Computed values

Within r2SCAN, a Si dopant on a Te site (SiTe) in stannite SnHgCu₂Te₄ (1 out of 16) is found to have a ⟨dNN⟩ (dopant site, 4-fold coordination) of 2.431 angstrom and a per-atom volume change ΔV/V0 of -2.007 %.

Cd substituting for V in HfV2O7 in Pa-3 (1 in 8) was studied in PBEsol, where its ⟨dNN⟩ (dopant site, 4-fold coordination) equals 2.084 angstrom and its per-atom volume change ΔV/V0 equals 1.970 %.

Within r2SCAN, a C dopant on a N site (CN) (site 1 of 8) in trigonal Cr₃W₅N₈ in P3m1 (12.5% C doping) (remark: doubtful: the cells may differ in a second way, such as a distortion that only some of them made, so their differences needn't come from the stated change) is found to have a ⟨dNN⟩ (dopant site, 4-fold coordination) of 2.152 angstrom and a per-atom volume change ΔV/V0 of -1.018 %.

As substituting for B in CuBC4N4 in P-43m (1 in 4) was studied in HSE06, where its ⟨dNN⟩ (dopant site, 4-fold coordination) equals 2.026 angstrom and its per-atom volume change ΔV/V0 equals 3.268 %.

Within PBEsol, Zn substituting for Ag (site 3 of 4) in Ag2F5 in P-1 (1 in 8) is found to have a ⟨dNN⟩ (dopant site, 4-fold coordination) of 1.970 angstrom and a per-atom volume change ΔV/V0 of -6.543 %.

Within PBEsol, a P dopant on a Bi site (PBi) (4-fold site) in orthorhombic Bi₃IrO₇ in Cmcm (1 out of 12) (remark: doubtful: the cell's symmetry or starting geometry may have kept it from a lower structure) is found to have a ⟨dNN⟩ (dopant site, 4-fold coordination) of 1.636 angstrom and a per-atom volume change ΔV/V0 of -2.150 %.

Ca substituting for K in Rb2KNbO4 in I-42m (1 in 4) was studied in r2SCAN (remark: doubtful), where its ⟨dNN⟩ (dopant site, 4-fold coordination) equals 2.422 angstrom.

A Pt dopant on a Pd site (PtPd) in tetragonal PdNdSb₂ in P4/nmm (25% Pt doping) was studied in PBEsol, where its ⟨dNN⟩ (dopant site, 4-fold coordination) equals 2.702 angstrom.

Within rVV10, a Ni dopant on a S site (NiS) (site 3 of 3) in monoclinic HfS₃ (hafnium trisulphide) in P2₁/m (16.7% Ni doping) is found to have a ⟨dNN⟩ (dopant site, 4-fold coordination) of 2.497 angstrom and a per-atom volume change ΔV/V0 of -4.187 %.

Within r2SCAN, a Pd dopant on a Cd site (PdCd) in stannite-type CdCu₂GeTe₄ (1 out of 4) is found to have a ⟨dNN⟩ (dopant site, 4-fold coordination) of 2.647 angstrom and a per-atom volume change ΔV/V0 of -1.940 %.

A Sb dopant on a Zn site (SbZn) in monoclinic ZnBa₂O₃ in C2/c (1 out of 4) was studied in r2SCAN (remark: doubtful: the cells may be in different spin or electronic states, so their differences needn't come from the stated change), where its ⟨dNN⟩ (dopant site, 4-fold coordination) equals 2.135 angstrom and its per-atom volume change ΔV/V0 equals 3.599 %.

A F dopant on a N site (FN) (site 2 of 2) in rhombohedral Al₈C₃N₄ in R3̄m (1 out of 12) was studied in r2SCAN (remark: doubtful: the result may have an error that comes from the set-up or the analysis), where its ⟨dNN⟩ (dopant site, 4-fold coordination) equals 2.167 angstrom.

Within r2SCAN, O substituting for N in Al4NP3 in Cm (16.7% O) (remark: doubtful: the result may have an error that comes from the set-up or the analysis) is found to have a ⟨dNN⟩ (dopant site, 4-fold coordination) of 2.200 angstrom.

Within HSE06, a Sn dopant on a Li site (SnLi) in antifluorite dilithium oxide (1 out of 16) is found to have a ⟨dNN⟩ (dopant site, 4-fold coordination) of 2.352 angstrom and a per-atom volume change ΔV/V0 of 18.11 %.

A Bi dopant on a Ti site (BiTi) in cubic AuTi₃H₃ in Pm3̄n (1 out of 12) was studied in r2SCAN, where its ⟨dNN⟩ (dopant site, 4-fold coordination) equals 2.741 angstrom and its per-atom volume change ΔV/V0 equals 4.362 %.

Au substituting for Ag (site 2 of 4) in Ag4HgGe2S7 in Cc (1 in 8) was studied in r2SCAN (remark: doubtful: the cells may differ in a second way, such as a distortion that only some of them made, so their differences needn't come from the stated change), where its ⟨dNN⟩ (dopant site, 4-fold coordination) equals 2.640 angstrom.

F substituting for C (site 1 of 3) in 6H-SiC in P63mc (1 in 24) was studied in r2SCAN (remark: doubtful: the cell, or its vacuum, may be too small for this result), where its ⟨dNN⟩ (dopant site, 4-fold coordination) equals 2.310 angstrom.

A Cu dopant on a Ta site (CuTa) in M-type yttrium orthotantalate (25% Cu doping) was studied in r2SCAN (remark: doubtful: the cells may differ in a second way, such as a distortion that only some of them made, so their differences needn't come from the stated change), where its ⟨dNN⟩ (dopant site, 4-fold coordination) equals 1.864 angstrom.

Ti substituting for In in InS in Pnnm (25% Ti) was studied in r2SCAN, where its ⟨dNN⟩ (dopant site, 4-fold coordination) equals 2.501 angstrom and its per-atom volume change ΔV/V0 equals -1.524 %.

A Nb dopant on a Pt site (NbPt) (4-fold site) in trigonal Pt₂Si (diplatinum silicide) in P31m (1 out of 18) was studied in PBEsol (remark: doubtful: a reported test of magnetic order or of stability may not show what is said of it), where its ⟨dNN⟩ (dopant site, 4-fold coordination) equals 2.575 angstrom and its per-atom volume change ΔV/V0 equals 1.604 %.

Within r2SCAN, a Mn dopant on a Ni site (MnNi) in orthorhombic InNiZrSe₃ in Cmcm (1 out of 6) (remark: doubtful) is found to have a ⟨dNN⟩ (dopant site, 4-fold coordination) of 2.457 angstrom.

An Al dopant on a Sn site (AlSn) in tetragonal SnSe (stannous selenide) in I4/m (1 out of 12) was studied in r2SCAN, where its ⟨dNN⟩ (dopant site, 4-fold coordination) equals 2.422 angstrom and its per-atom volume change ΔV/V0 equals -3.673 %.

Within HSE06, a Te dopant on a S site (TeS) (next to 4 Bi) in monoclinic Bi₂CuCsS₄ in P2₁/m (1 out of 16) is found to have a ⟨dNN⟩ (dopant site, 4-fold coordination) of 3.104 angstrom.

An As dopant on a Nb site (AsNb) in cubic NbO (niobium(II) oxide) in Pm3̄m (1 out of 12) was studied in r2SCAN, where its ⟨dNN⟩ (dopant site, 4-fold coordination) equals 2.487 angstrom and its per-atom volume change ΔV/V0 equals 2.751 %.

Within r2SCAN, an Au dopant on a Se site (AuSe) (4-fold site) in monoclinic Bi₂Se₃O₁₀ in C2/c (1 out of 6) is found to have a ⟨dNN⟩ (dopant site, 4-fold coordination) of 1.894 angstrom and a per-atom volume change ΔV/V0 of -1.745 %.

Within r2SCAN, a Re dopant on a Ge site (ReGe) (site 1 of 2) in orthorhombic GeSe₂ (germanium(IV) selenide) in Fdd2 (1 out of 12) is found to have a ⟨dNN⟩ (dopant site, 4-fold coordination) of 2.454 angstrom and a per-atom volume change ΔV/V0 of -0.647 %.

Within r2SCAN, a P dopant on a S site (PS) in tetragonal TiCu₂AgS₄ in I4̄2m (1 out of 16) is found to have a ⟨dNN⟩ (dopant site, 4-fold coordination) of 2.291 angstrom and a per-atom volume change ΔV/V0 of -3.008 %.

O substituting for P (next to 3 Al and 1 In) in InAl3P2As2 in Cm (1 in 8) was studied in HSE06 (remark: doubtful: a label or description may not fit the structure that was computed), where its ⟨dNN⟩ (dopant site, 4-fold coordination) equals 2.230 angstrom.

A Ga dopant on a Zn site (GaZn) (site 4 of 4) in rhombohedral Zn₄Cd₃Te₇ in R3m (8.33% Ga doping) was studied in r2SCAN (remark: doubtful: the k-mesh, or the interpolation on it, may be too coarse), where its ⟨dNN⟩ (dopant site, 4-fold coordination) equals 2.773 angstrom.

Se substituting for P in a sheet of CaPS3 (1 in 6) was studied in HSE06 (remark: doubtful: the cell's symmetry or starting geometry may have kept it from a lower structure), where its ⟨dNN⟩ (dopant site, 4-fold coordination) equals 2.300 angstrom.

Within r2SCAN, B substituting for Cu in Sr2CuO3 in Immm (1 in 5) is found to have a ⟨dNN⟩ (dopant site, 4-fold coordination) of 1.775 angstrom and a per-atom volume change ΔV/V0 of 1.222 %.

Within r2SCAN, a Te dopant on a B site (TeB) in chalcopyrite CuBS₂ (1 out of 8) is found to have a ⟨dNN⟩ (dopant site, 4-fold coordination) of 2.556 angstrom and a per-atom volume change ΔV/V0 of 6.667 %.